DFT results

PBEsol on HSE06 geometries predicts that the (In_Sn + N_O) complex in rutile SnO₂ (charge +3, spin 1/2, about C1 symmetry, nucleus: Sn with 6 O at 2.02 to 2.35 Å, 3.38 Å from the atom with the most spin) (remark: the isotropic part lacks core polarization) has an isotropic ¹¹⁹Sn hyperfine coupling a of -92.9 MHz and an axial ¹¹⁹Sn hyperfine coupling b (A∥ = a + 2b) of -3.50 MHz.